Crystal	Symmetry	System	Method	Remark	Result
Ag2Al2Te3Se (001) surface	C2	terminated by Ag over Te, from the bulk band edges	HSE06	-	ionization potential (IP) 5.6 eV
K3SbSe3 (110) surface	P213	terminated by Se over K, from the bulk band edges	HSE06	-	ionization potential (IP) 5.4 eV
Sr7Hf(BO3)6	R-3	-	r²SCAN	-	E_hull 0.0 meV atom⁻¹; atomisation energy per atom 6.48 eV atom⁻¹; crystal density 4.48 g/cm3; DFT+SOC formation energy -3.131 eV atom⁻¹
GeSb4S7	P21/m	gallium at the germanium position (GaGe), in the growth that favours it most	r²SCAN+rVV10 with HSE06 band edges	further charges may be stable	formation energy in the +1 charge state with the Fermi level at the valence band maximum 0.14 eV; formation energy in the 0 charge state with the Fermi level at the valence band maximum 1.17 eV; formation energy in the -1 charge state with the Fermi level at the valence band maximum 2.05 eV
CrNb3S6	P6322	Cr and Nb on each other's sites, charge: 0	r²SCAN	-	ΔE for site exchange of a nearby atom pair 2.15 eV
full-Heusler Fe2TiSi (111) surface	-	terminated by Fe over Si	r²SCAN	-	work function φ 4.0 eV
M-type LuTaO4	C2/c	F on O's site, site 8f at 0.16 0.29 0.66	r²SCAN with HSE06 band edges	-	(0/1+) donor level above the valence band 4.39 eV; (0/1+) donor level below the conduction band 1.33 eV
InGaSe3	Cmc21	-	r²SCAN+rVV10	-	theoretical single-layer band gap 1.80 eV; theoretical smallest direct gap of the isolated layer 1.83 eV
Au2O3	Fdd2	interstitial Cu	r²SCAN with HSE06 band edges	-	(1+/2+) double donor level above the valence band 0.62 eV; (1+/2+) double donor level below the conduction band 1.90 eV; (0/1+) donor level above the valence band 2.27 eV; (0/1+) donor level below the conduction band 0.25 eV
Au2ZrAl (111) surface	Fm-3m	terminated by a half-occupied layer of Al over Au	r²SCAN	-	work function φ 4.6 eV
WC-type TaN	-	dilute Ni impurity	r²SCAN	it replaces Ta; with a chemical potential of -1.59 eV for the replaced atom	heat of solution ΔH_sol from the pure element 2.18 eV
Sr2Al6O11 (010) surface	Pnnm	terminated by SrO2 over Sr, from the bulk band edges	r²SCAN	-	ionization potential (IP) 4.8 eV
GaN	-	P migration by the vacancy mechanism, wurtzite, on N's site, paired with a vacancy of N, charge +1	RPA+ on r²SCAN's orbitals	this method missed its lab check	ΔEm for three-dimensional migration 4.43 eV
C10H4O4Pb	P-1	(001) surface, ending in Pb (out of PbO) over O (out of HO), H (out of HO), O (out of PbO) and C	r²SCAN+rVV10	-	average surface stress (fxx + fyy)/2 (positive in tension) 0.2 N/m
CuAl0.25In0.75Se2	I-42d	random solid solution	r²SCAN	-	formation energy from the elements -0.6 eV atom⁻¹
SnB4O7	Pmn21	interstitial Sn	r²SCAN with HSE06 band edges	further charges may be stable	(2+/4+) transition level above the valence band 1.91 eV; (2+/4+) transition level below the conduction band 2.89 eV; (1+/2+) double donor level above the valence band 3.07 eV; (1+/2+) double donor level below the conduction band 1.72 eV; (0/1+) donor level above the valence band 3.10 eV; (0/1+) donor level below the conduction band 1.69 eV
FeB-type LaCu (001) surface	-	terminated by LaCu over LaCu	r²SCAN	-	surface energy 1.0 J m⁻²
AgNb(PO4)2	C2/m	nitrogen at the oxygen position (NO), site 8j at 0.08 0.26 0.67	r²SCAN with HSE06 band edges	further charges may be stable	no. of unpaired e⁻ (charge 0) 1; no. of unpaired e⁻ (charge -1) 0.00
Cu2Te2O5Cl2 (100) surface	P-4	terminated by a half-occupied layer of O over Cl, from the bulk band edges	r²SCAN	-	ionization potential (IP) 7.3 eV
TaNbB (010) surface	Cmcm	terminated by Ta over Ta and, on the other side, terminated by Nb over B	r²SCAN	-	averaged surface energy E_surf 3.27 J m⁻²; azimuthally averaged mean surface stress (tensile > 0) 3.2 N/m
LaAs2	P21/c	O on As's site, site 4e at 0.46 0.15 0.67, in the growth that favours it most	r²SCAN+rVV10 with HSE06 band edges	-	formation energy in the +1 charge state with the Fermi level at the valence band maximum 2.55 eV; formation energy in the 0 charge state with the Fermi level at the valence band maximum 1.82 eV; formation energy in the -1 charge state with the Fermi level at the valence band maximum 1.83 eV
SrMg2Au	Cmcm	neutral magnesium vacancy (VMg), Mg-rich	r²SCAN	-	formation energy before geometry optimization 1.32 eV
Zn4P6N12Te	I-43m	(211) surface, ending in half a plane of N over N	r²SCAN	-	work function φ 5.9 eV
La3Ag2In4	C2/m	(20-1) surface, ending in half a plane of La over Ag	r²SCAN	-	average surface stress (fxx + fyy)/2 (positive in tension) 0.7 N/m
FeAl6	Cmcm	dilute Sb impurity	r²SCAN	it replaces Al	solution enthalpy at the solid solubility limit 2.23 eV; volume change ΔV 8.4 Å³ per solute atom
Ga4Sb3As	I-42m	arsenic vacancy (VAs)	r²SCAN+rVV10 with HSE06 band edges	-	(1-/1+) transition level above the valence band 0.28 eV; (1-/1+) transition level below the conduction band 0.59 eV; (3-/1-) transition level above the valence band 0.84 eV; (3-/1-) transition level below the conduction band 0.04 eV
Mg2NbN3	C2/c	magnesium vacancy (VMg), in the growth that favours it most	r²SCAN with HSE06 band edges	-	formation energy in the +4 charge state with the Fermi level at the valence band maximum 3.89 eV; formation energy in the -2 charge state with the Fermi level at the valence band maximum 6.02 eV
Ca2Co6P5 (103) surface	I4/mmm	terminated by a half-occupied layer of Co over a half-occupied layer of P, P, a half-occupied layer of Co and P	r²SCAN	-	average surface stress (fxx + fyy)/2 (positive in tension) 0.5 N/m
MgMnGa4Se8 (100) surface	P-4	terminated by Se over a half-occupied layer of Se and MgGa2, from the bulk band edges	r²SCAN+rVV10	-	ionization potential (IP) 6.7 eV
antifluorite Rh2As (100) surface	-	terminated by a half-occupied layer of As over 2 Rh	r²SCAN	-	surface energy 1.8 J m⁻²
HfTaSi	I4/mcm	random solid solution	r²SCAN	-	formation energy from the elements -0.7 eV atom⁻¹
HgCdTe2	Cm	(30-1) surface, ending in half a plane of HgCdTe2 over HgCdTe2	r²SCAN+rVV10	-	averaged surface energy E_surf 0.36 J m⁻²; occupied surface-state level above the bulk VBM 0.20 eV; azimuthally averaged mean surface stress (tensile > 0) 0.2 N/m